Computed values

| Compound | Case | Theory | Remark | Result |
|---|---|---|---|---|
| CH2C(O)CHC(CH2)O adsorbed on the Rh (111) facet | - | optB88-vdW//rev-vdW-DF2 | the same calculation in rev-vdW-DF2 missed its lab check | ΔE_form with CH4, H2O and H2 gases as the energy reference 4.39 eV |
| single Mo adatom on Mo(321) with C preadsorbed at 7.2 × 10¹⁴ atoms/cm² | slab area 1.11 × 10⁻¹⁴ cm² per cell | RPBE//rev-vdW-DF2 | the same calculation in rev-vdW-DF2 missed its lab check on clean surfaces; the surface itself rearranges | formation energy against Mo(s) -0.81 eV; adsorption energy difference from the bare surface (positive if weaker) -1.30 eV |